Computed values

DFT-PBE gives Ca2WN2 (C2/m) a minimum first-shell coordination distance d_min of Ca of 2.383 Å and a maximum first-shell bond length around calcium of 2.682 Å.
DFT (LDA) predicts that diopside (CaMgSi2O6) has a minimum first-shell coordination distance d_min of Ca of 2.311 Å and a maximum first-shell bond length around calcium of 2.653 Å.
DFT-PBE predicts that CaCu2O2 (I41/amd) (+2.25% shear strain between [110] and [001]) (remark: doubtful: the cell may not be fully relaxed) has a minimum first-shell coordination distance d_min of Ca of 2.274 Å and a maximum first-shell bond length around calcium of 2.274 Å.
DFT-PBE predicts that BaCaAl7Ga (P2) (+2% (010) biaxial strain) (remark: doubtful) has a minimum first-shell coordination distance d_min of Ca of 3.388 Å.